DFT results

Formula & Symmetry & Method & ΔE(VB1–VB2) [eV] \\
\hline
K$_4$ZnF$_6$ & R$\bar{3}$c & r2SCAN & 0.00 \\
Rb$_2$PdICl$_3$ & Amm2 & r2SCAN+rVV10 & 0.46 \\
CaHAsO$_4$ & P2/c & r2SCAN & 0.33 \\
Na$_4$ScSbO$_6$ & C2 & r2SCAN & 0.11 \\
TaFeAs & F$\bar{4}$3m & r2SCAN & 0.00 \\
YNbIr2Sb2 & Pmn21 & r2SCAN & 0.20 \\
MgIn$_2$HfO$_6$ & R3 & r2SCAN & 0.00 \\
NaGaI2 & P4/mmm & r2SCAN+rVV10 & 2.28 \\
ZrVO4F & C2/m & r2SCAN & 0.21 \\
Cu$_2$ZnSiTe$_3$S & Cm & r2SCAN & 0.09 \\
Sr$_3$SiO$_5$ (strontium oxyorthosilicate) & I4/mcm & r2SCAN & 0.00 \\
Ba$_3$GeO$_5$ & P$\bar{4}$3m & r2SCAN & 0.00 \\
vaterite-type YBO3 & C2/c & r2SCAN & 0.00 \\
Ca$_6$N$_3$H$_2$I & P$\bar{3}$m1 & r2SCAN & 0.00 \\
Sr$_3$Ga$_3$N$_5$ & P$\bar{1}$ & r2SCAN & 0.13 \\
Bi$_2$GaSe$_4$Cl & C2/m & r2SCAN+rVV10 & 0.05 \\
Ca$_2$YNbO$_6$ & P2$_1$/c & r2SCAN & 0.00 \\
La$_5$CuS$_8$ & I$\bar{4}$ & r2SCAN & 0.61 \\
BeAlH5 & P21 & r2SCAN & 0.39 \\
Na2GaAlSe4 & I-4 & r2SCAN+rVV10 & 0.45 \\
Na$_2$Pb$_2$MgO$_6$ & C2/m & r2SCAN & 0.04 \\
Ga$_2$O$_3$ (gallium sesquioxide) & R3m & r2SCAN & 0.27 \\
C15H15IN2O4 & Cc & r2SCAN+rVV10 & 0.00 \\
C$_7$H$_3$F$_3$O$_2$ & P2$_1$/c & r2SCAN+rVV10 & 0.00 \\